Computed values

Crystal, System, Method, Remark, E_tot − E_tot(AbC AcB stacking) [meV per unit cell], Interlayer gap Δz between the interfacial atomic planes [Å]
180°-twisted MgCl2 bilayer shifted halfway from AbC AcB to AbC BaC stacking, "stacking sequence read from the bottom up, capital letters denote anions", r2SCAN+rVV10, not checked against measurements, 9.72, 3.215